First-principles data

PET-OMat-S (machine-learned potential) gives MoAl2 in P4/mmm (-0.75% (001) biaxial strain) a volume per atom of 18.9 Å3/atom.

PBEsol gives ScIn2N3 in Cmc21 (-1% uniaxial strain along [001]) a volume per atom of 15.2 Å3/atom.